Calculated properties

We ran harmonic transition-state theory on rev-vdW-DF2 on the reaction Al(C2H5)3* → Al(C2H5)2* + C2H5* on Al-terminated θ-CuAl2(001) precovered with 2.2 Me-amd per nm² (1.83 nm² cell, Me-amd: N,N'-dimethylacetamidinate) (remark: this method missed its lab check on clean surfaces' barriers; the layer has a lower arrangement that the search missed; the barrier may be too high, as the path starts above the reactants' lowest state; the saddle has no imaginary mode on a rigid slab; the layer rearranges into a higher form than its reference, and a lower one may exist; may be too fast, as any rise to the separated fragments isn't counted) and found that its log10 of the probability of reaction per impinging gas molecule at 300 °C, provided the layer does not block it is -2.1.